Calculations on rhombohedral Ni3Mg2O8 (space group R-3m) with r2SCAN+U yield a ΔEf of -1.49 eV per atom.
With r2SCAN, we obtain for tetragonal CdNi2Mg5Sm2 (space group P4/m) a ΔEf of -0.19 eV per atom.